Computed values

Q: What does HSE06 give for a substitutional Cd impurity in C [Fd3̄m, #227] (charge +1, spin 3/2, about Td symmetry, nucleus: C with 4 C at 1.52 to 1.55 Å, 2.27 Å from the atom with the most spin, mean of 12 alike)?
A: The smallest-magnitude principal value of the ¹³C hyperfine tensor is 8.36 MHz, the intermediate-magnitude principal value of the ¹³C hyperfine tensor is 8.44 MHz, the principal ¹³C hyperfine coupling constant of largest magnitude is 13.8 MHz and the core spin-polarisation contribution to the ¹³C Fermi contact term is -1.63 MHz.

Q: What does r²SCAN ΔSCF on r²SCAN+rVV10 geometries give for a C atom (in C12H10Co2O6; bonded to O and Co; one of 5 alike) of reacted dicobalt hexacarbonyl tert-butylacetylene (rearranged) on (1̄11)-oriented monoclinic ZrO₂ after surface hydroxylation (4.5 × 10¹⁴ OH/cm² in bridging sites) (adsorption density 0.75 nm⁻²) (remark: not checked against measurements; other products may be lower)?
A: The initial-state part of the C 1s shift (relative to C bonded to O and Co in gaseous CCTBA, a mean over 6 such atoms) is 0.33 eV.

Q: What does r²SCAN with HSE06 band edges give for Ce substituting for B in Al₇BN₈ [Cm, #8] (ordered alloy, chemical potentials referenced to the elemental phases) (remark: not converged with the cell's size; not checked against measurements)?
A: The defect formation enthalpy with the Fermi energy at midgap is -0.76 eV and the q minimizing the formation energy E_f(q) at EF = Eg/2 above the VBM is 1 e.

Q: What does RPBE//rev-vdW-DF2 give for Mo(PF₃)₆* → Mo(PF₃)₅* + PF₃* on Mo(110) precovered with 6.8 O atoms/nm² (periodic surface cell of 1.75 square nanometres) (remark: this method puts whole depositions too far uphill; a bond is so stretched that an adsorbate may be little more than its pieces)?
A: The ΔrE for separately adsorbed species is 1.41 eV.

Q: What does RPBE//r²SCAN+rVV10 give for the etch step (*O)4Si + HF(g) → (*O)3SiF + *OH (HF breaking the Si-O back bond) on bare α-quartz SiO2(0001), closed by siloxane bridges (in-plane supercell area: 1.44 nm2) (remark: r2SCAN+rVV10 missed its lab check on barriers; a higher saddle may lie on the way; any barrier to the etchant's arrival is left out)?
A: The reverse barrier is 0.65 eV.

Q: What does LAK on r²SCAN geometries give for the O atom (of those within 4 Å) whose 1s level changes most at an O vacancy holding two H (charge 0) in a-InGaZnO₄ (cooling rate 3 K/ps) (remark: such values missed their lab check; a learned potential made the glass; some sites include a lasting rearrangement of the glass)?
A: The absolute value of C_Q(¹⁷O), averaged over 8 sites is 4.20 MHz, the smallest absolute ¹⁷O NQCC (C_Q) of 8 oxygen sites is 2.03 MHz, the largest absolute ¹⁷O quadrupole coupling constant C_Q among 8 sites is 5.73 MHz and the variability (1 SD) in the magnitude of the ¹⁷O QCC (C_Q) across 8 sites is 1.44 MHz.

Task: estimate the r²SCAN on HSE06 geometries result for Mg substituting for Si complexed with Be substituting for Si in 4H-SiC (4H polytype, charge 0, spin 1, on the hexagonal site of Si and the hexagonal site of Si, about C1 symmetry, nucleus: C with 3 Si at 1.85 to 1.86 Å and 1 Mg at 2.16 Å, 3.39 Å from the atom with the most spin) (remark: may be spin-contaminated).
Answer: atomic spin population (Voronoi partitioning) 0.335 electrons

Q: What does HSE06 give for silicon dangling bond with two Si neighbors and one O neighbor, near the interface between Si(001) and HfSiO₄ (0.6 Å into the Si from interface 2, the lower (001) face of Si against HfSiO4, total charge 0, reaction: Si-H + HF → Si-F + H2) (remark: one path at one site in one model; an end point may not be fully relaxed; more than one step, with one saddle converged; HSE06 and r2SCAN have different tops; not checked against measurements)?
A: The reverse barrier is 1.63 eV.

Q: What does HSE06 give for V_O–2F complex near the interface of a-HfO₂ on a-In₃GaZn₂O₈ (at a depth of 0.1 Å in amorphous HfO₂ from interface 1) (remark: one site in one model; a lower state of another sort isn't counted; a lower structure may be missing; not checked against measurements)?
A: The F binding energy, positive when bound, referenced to 2 separate F_i 5.7 Å into a-HfO₂, EF at the VBM of a-In₃GaZn₂O₈ is 0.70 eV.

Q: What does r²SCAN on HSE06 geometries give for interstitial Cu complexed with Zr substituting for Hf in monoclinic HfO₂ (charge +2, spin 1/2, about C1 symmetry, nucleus: Hf with 7 O at 2.04 to 2.23 Å and 1 Cu at 2.55 Å, 2.55 Å from the atom with the most spin, the higher in isotropic coupling's size of 2 such)?
A: The atomic spin population (Voronoi partitioning) is -0.006 electrons.

Q: What does HSE06 give for C substituting for S in stibnite Sb₂S₃ (Wyckoff 4c, CN = 3 (Sb), d_avg = 2.72 Å)?
A: The trap level Et − Ev (2+/0) is 0.93 eV, the trap depth Ec − Et (2+/0) is 0.91 eV, the trap level Et − Ev (0/2-) is 0.97 eV and the trap depth Ec − Et (0/2-) is 0.86 eV.

Q: What does rev-vdW-DF2 give for Si₃H₈(ads) on Si-terminated t-MoSi₂(112) (I precoverage = 5.6 nm⁻²) (periodic surface cell of 1.24 square nanometres) (remark: this method missed its lab check on clean surfaces; the surface itself rearranges; the search may have missed a lower arrangement of the layer)?
A: The adsorption energy E_ads (negative = bound) is -0.43 eV and the ΔE_ads relative to the clean surface (positive = weaker adsorption) is 0.11 eV.